Computed values

Crystal	Space group	System	Method	Remark	Result	experiment
Sc₃Ti₂N₃O₄	I-4m2, #119	-	SCAN	-	mean electron effective mass 0.82 m_e	-
magnesium germanium arsenide (MgGeAs₂)	I-42d, #122	-	DFT-PBEsol	-	bulk modulus 57 GPa	-
C	Fd-3m	-	DFT (LDA)	-	computed band gap 4.1 eV	band gap = 5.3 eV (diamond, 0 K)
hexagonal lithium phosphide	P6₃/mmc, #194	-	WC	-	computed smallest direct gap 2.134 eV	-
ordered W₀.₅Mo₁.₅N	Imm2, #44	-	r2SCAN+rVV10	-	volume 12 Å³/atom	-
BaPd₂P₂	P4/mmm, #123	-	PW91	-	density of states within about 0.2 eV of the Fermi level 0.326 states/eV per atom	-
TiF₂Br₂	Cmmm, #65	(010) in-plane biaxial strain of +0.8%	PBE+D3(BJ)	-	computed band gap 0.6 eV	-
InAg₃O₂	Cmme, #67	under 2 GPa pressure	DFT (r2SCAN)	-	longest distance from Ag to its first shell of neighbours 2.106 Å; change in volume -5.436 %	-
ordered Hf₀.₈Ti₀.₂O₂	C2/m, #12	-	DFT-PBEsol	doubtful	hole mass (harmonic mean over directions) 0.688 m_e	-
ordered Sr₀.₅Ca₀.₅ZrO₃	P4/mmm, #123	-	rigid-ion Morse (force field)	-	volume 14 Å³/atom	-
lutetium pyrosilicate (Lu₂Si₂O₇)	P2₁/m, #11	-	DFT (r2SCAN)	-	lowest optical phonon at the zone centre (negative if imaginary) 84.10 cm⁻¹; mean electronic relative permittivity 3.165; long-wavelength refractive index (mean over directions) 1.779	Lu2Si2O7 (C2/m): refractive index = 1.74 (Ce-doped)
ScInSi₂O₇	C2, #5	under 3 GPa pressure	DFT-PBEsol	-	longest distance from Sc to its first shell of neighbours 2.146 Å; change in volume -1.790 %	-
HfCoIr₂Si₄	Pm, #6	(001) in-plane biaxial strain of +3%	DFT-PBE	-	density of states within about 0.2 eV of the Fermi level 0.336 states/eV per atom	-
ordered Cd₀.₅Mg₀.₅Cl₂	-	2D sheet	DFT (LDA)	-	ionization energy 8.3 eV	-
CdSnO₂	P4/nmm, #129	-	DFT (LDA)	-	formation energy -1.1 eV/atom	-
Ge₁₁Si	Cm, #8	(010) in-plane biaxial strain of +0.5%	GFN1-xTB (tight binding)	-	volume 24 Å³/atom	-
MnFePt₆	P4/mmm, #123	-	BLYP	doubtful: it includes the strain energy of another functional's geometry	formation energy -0.3 eV/atom	-
hafnium diselenide (HfSe₂)	P2₁/c, #14	-	DFT-PBE	doubtful	mean electronic relative permittivity 13.41; long-wavelength refractive index (mean over directions) 3.662	HfSe2 (P-3m1): electronic permittivity = 8.05 (in the basal plane, infrared reflectivity), refractive index = 2.84 (at 589 nm, only one index listed)
Co₂GeSi₂	I4/mmm, #139	-	MACE-MPA-0 (machine-learned potential)	-	shear modulus (Hill average) 35.57 GPa; Young's modulus (Hill average) 97.32 GPa; elastic constant C11 158.8 GPa; elastic constant C12 113.8 GPa; elastic constant C13 90.35 GPa; elastic constant C33 199.3 GPa	-
NbMoTe4	-	sheet	DFT-PBE	-	work function 4.8 eV	-
Mn₄V₃PbO₁₂	R-3, #148	-	PBE+U	-	net magnetic moment 1.1 μB/atom	-
titanium dioxide (TiO₂)	Fd-3m, #227	-1.6% [001] uniaxial strain	DFT-PBE	-	density 1.792 g/cm³; mean distance to the nearest neighbour 1.818 Å; shortest distance from O to its first shell of neighbours 1.818 Å; longest distance from O to its first shell of neighbours 1.818 Å; mean transverse strain 0.695 %	unstrained TiO2 (rutile, P42/mnm): density = 4.26 g/cm³ (white pigment)
Rh	Fm-3m	-	DFT-PBE	-	density 12.08 g/cm³; mean distance to the nearest neighbour 2.714 Å; lattice constant a 3.839 Å; mean distance from the Rh site to its 12 nearest neighbours 2.714 Å	density = 12.41 g/cm³ (wrought metal), a = 3.803 Å (fcc, 298 K)
TaReS₄	P-6m2, #187	-	DFT (LDA)	-	formation energy -1.0 eV/atom	-